Formula & Symmetry & Case & Method & Remark & Result \\
\hline
Zr & P6_3/mmc, #194 & H interstitial at the 1/3⟨11-20⟩{1-100} edge dislocation, b = 1/3⟨11-20⟩, line direction [0001], slip plane (1-100), one defect per 10.2 Å of dislocation line & RPBE on PBEsol geometries & the same calculation in r2SCAN missed its lab check in other metals & binding energy to the dislocation (positive if they attract) 0.20 eV \\
AlN & P63mc & interstitial O at the threading mixed (a+c) dislocation, Burgers vector 1/3⟨11-23⟩, line along [0001], glide plane (1-100), lowest core structure found, one defect per 10.0 Å of line & r2SCAN & this method missed its lab check in Si; may not be converged with the cell's size & binding energy to the dislocation (positive if they attract, charge 0) 5.12 eV; binding energy to the dislocation (positive if they attract, charge +1) 5.40 eV; binding energy to the dislocation (positive if they attract, charge -1) 5.39 eV; binding energy to the dislocation (positive if they attract, charge -2) 5.66 eV \\
GaN & P6_3mc, #186 & Li interstitial at a threading edge dislocation, Burgers vector 1/3⟨11-20⟩, line along [0001], glide plane (1-100), core structure: 8 ring, one defect per 10.4 Å of line & r2SCAN & this method missed its lab check in Si; the clean core has a lower form, which was corrected for; the core shifts or is rebuilt, so it depends on the defects' spacing & binding energy to the dislocation (positive if they attract, Fermi level 0.5 eV above the valence band) 2.19 eV; binding energy to the dislocation (positive if they attract, Fermi level 2.03 eV above the valence band) 3.02 eV \\
GaAs & F-43m, #216 & Sb on As's site at the Ga core of the perfect 60° dislocation, Burgers vector 1/2⟨110⟩, line along ⟨110⟩, glide plane (111), core structure: glide set, with a 5/7 ring and a single period, one defect per 16.0 Å of line & r2SCAN & this method missed its lab check in Si & binding energy to the dislocation (positive if they attract, charge 0) 0.56 eV \\
ZnO & P63mc & interstitial Na at the threading edge (a-type) dislocation, Burgers vector 1/3⟨11-20⟩, line along [0001], glide plane (1-100), core structure: 8 ring, one defect per 10.4 Å of line & HSE06 on r2SCAN geometries & the same calculation in r2SCAN missed its lab check in Si; the core shifts or is rebuilt, so it depends on the defects' spacing & binding energy to the dislocation (positive if they attract, charge +1) 1.60 eV \\
GaSb & F-43m, #216 & H interstitial at the Sb-core 30° Shockley partial dislocation, Burgers vector 1/6⟨112⟩, line along ⟨110⟩, glide plane (111), core structure: glide set, with its core atoms paired along the line, one defect per 17.3 Å of line & HSE06 on r2SCAN geometries & the same calculation in r2SCAN missed its lab check in Si; includes the potential of a charged line, which depends on the cell; an electronic state is unsure & binding energy to the dislocation (positive if they attract, Fermi level at mid-gap, charge -1 at the core and +1 in the bulk) 0.94 eV; binding energy to the dislocation (positive if they attract, charge -1) 1.15 eV \\
Ge & Fd-3m, #227 & Pd dopant on the Ge lattice site at the Shockley partial with 30° between its line and Burgers vector, Burgers vector 1/6⟨112⟩, line along ⟨110⟩, glide plane (111), core structure: glide set, with its core atoms paired along the line, one defect per 16.1 Å of line & r2SCAN & this method missed its lab check in Si & binding energy to the dislocation (positive if they attract, Fermi level 0.09 eV above the valence band) 1.02 eV; binding energy to the dislocation (positive if they attract, Fermi level 0.23 eV above the valence band) 1.07 eV \\
SiC & P6_3mc, #186 & He_i at the 90° Si-core Shockley partial in the basal plane, 4H polytype, Burgers vector 1/3⟨1-100⟩, line along ⟨11-20⟩, glide plane (0001), core structure: glide set, with the single-period reconstruction, one defect per 12.3 Å of line & dielectric-dependent r2SCAN hybrid on r2SCAN geometries & the same calculation in r2SCAN missed its lab check in Si; the clean core has a lower form, which was corrected for & binding energy to the dislocation (positive if they attract, charge 0) 0.61 eV \\
Si & Fd-3m, #227 & N dopant on the Si lattice site at the Shockley partial with 90° between its line and Burgers vector, Burgers vector 1/6⟨112⟩, line along ⟨110⟩, glide plane (111), core structure: glide set, with the single-period reconstruction, one defect per 15.4 Å of line & HSE06 on r2SCAN geometries & the same calculation in r2SCAN missed its lab check; the clean core has a lower form, which was corrected for & binding energy to the dislocation (positive if they attract, charge 0) 1.33 eV; binding energy to the dislocation (positive if they attract, charge +1) 1.32 eV; binding energy to the dislocation (positive if they attract, charge -1) 1.64 eV \\
AlAs & F-43m & In on Al's site at the As core of the 30° Shockley partial, Burgers vector 1/6⟨112⟩, line along ⟨110⟩, glide plane (111), core structure: glide set, with its core atoms paired along the line, one defect per 16.1 Å of line & HSE06 on r2SCAN geometries & the same calculation in r2SCAN missed its lab check in Si & binding energy to the dislocation (positive if they attract, charge 0) 0.19 eV \\
Au & Fm-3m, #225 & substitutional Al (Au site) at the 1/2⟨110⟩ dislocation of 60° character, b = 1/2⟨110⟩, ξ ∥ ⟨110⟩, (111) glide plane, defect repeated periodically every 8.7 Å along the line & r2SCAN on PBEsol geometries & this method missed its lab check in other metals & binding energy to the dislocation (positive if they attract) 0.15 eV \\
Ta & Im-3m, #229 & chromium replacing tantalum at the pure edge (1/2)⟨111⟩ dislocation, b = 1/2⟨111⟩, ξ ∥ ⟨112⟩, (110) glide plane, defect repeated periodically every 8.0 Å along the line & RPBE on PBEsol geometries & the same calculation in r2SCAN missed its lab check & binding energy to the dislocation (positive if they attract) 0.56 eV \\
C & Fd-3m, #227 & H on an interstitial site at the Frank sessile partial dislocation of interstitial type, Burgers vector 1/3⟨111⟩, line along ⟨110⟩, fault plane (111), core structure: 5/7 ring, with every atom fourfold, one defect per 10.1 Å of line & HSE06 on r2SCAN geometries & the same calculation in r2SCAN missed its lab check in Si & binding energy to the dislocation (positive if they attract, Fermi level 0.15 eV above the valence band) 3.07 eV; binding energy to the dislocation (positive if they attract, Fermi level 4.24 eV above the valence band) 4.89 eV \\
InP & F-43m, #216 & nickel on the indium sublattice at the In-core 90° Shockley partial dislocation, Burgers vector 1/6⟨112⟩, line along ⟨110⟩, glide plane (111), core structure: glide set, with the double-period reconstruction, one defect per 16.7 Å of line & HSE06 on r2SCAN geometries & the same calculation in r2SCAN missed its lab check in Si & binding energy to the dislocation (positive if they attract, charge 0) 1.30 eV \\
Ti & P63/mmc & Sn on Ti's site at the prismatic ⟨a⟩ edge dislocation, Burgers vector 1/3⟨11-20⟩, line along [0001], glide plane (1-100), one defect per 9.2 Å of line & PBEsol & the same calculation in r2SCAN missed its lab check in other metals & binding energy to the dislocation (positive if they attract) 0.34 eV \\
Nb & Im-3m, #229 & substitutional Re on the Nb site at the 1/2⟨111⟩ screw dislocation, 1/2⟨111⟩ dislocation, line along ⟨111⟩, one defect every 8.5 Å along the dislocation & r2SCAN on PBEsol geometries & this method missed its lab check in other metals; only the best place tried, as it's hardly bound or is repelled & binding energy to the dislocation (positive if they attract) -0.03 eV \\
AlSb & F-43m & interstitial H at the Al core of the 30° Shockley partial, Burgers vector 1/6⟨112⟩, line along ⟨110⟩, glide plane (111), core structure: glide set, with its core atoms paired along the line, one defect per 17.5 Å of line & HSE06 on r2SCAN geometries & the same calculation in r2SCAN missed its lab check in Si; includes the potential of a charged line, which depends on the cell & binding energy to the dislocation (positive if they attract, Fermi level at mid-gap, charge +1 at the core and -1 in the bulk) 1.34 eV; binding energy to the dislocation (positive if they attract, charge +1) 1.76 eV; binding energy to the dislocation (positive if they attract, charge -1) 0.13 eV \\
GaP & F-43m, #216 & H interstitial at the Ga-core Lomer dislocation, Burgers vector 1/2⟨110⟩, line along ⟨110⟩, glide plane (001), core structure: 5/7 ring, one defect per 15.4 Å of line & r2SCAN & this method missed its lab check in Si; includes the potential of a charged line, which depends on the cell; the crystal between the cell's cores is strongly sheared & binding energy to the dislocation (positive if they attract, charge +1) 1.68 eV \\
BAs & F-43m, #216 & N substituting for As at the B core of a 90° Shockley partial, Burgers vector 1/6⟨112⟩, line along ⟨110⟩, glide plane (111), core structure: glide set, with the double-period reconstruction, one defect per 13.5 Å of line & HSE06 on r2SCAN geometries & the same calculation in r2SCAN missed its lab check in Si & binding energy to the dislocation (positive if they attract, charge 0) 0.95 eV \\